First-principles data

[r²SCAN+rVV10] hydroxylated (101) face of α-cristobalite SiO2 with 4.9 OH nm⁻² present as single silanols, band of the rock of CH3 bonded to N (mixed with the bend of NH bonded to Hf and N; the lower in wavenumber of 2 such; one mode per cell) at the reacting site after the step O-HfCl3* + Me2NNH2 → O-HfCl2(NHNMe2)* + HCl (earlier: HfCl4 binds at O-H and loses Cl as HCl), computational cell 1.6 nm² in area (remark: such values missed their lab check in r2SCAN+rVV10; the product may have lower forms): harmonic wavenumber = 1149 1/cm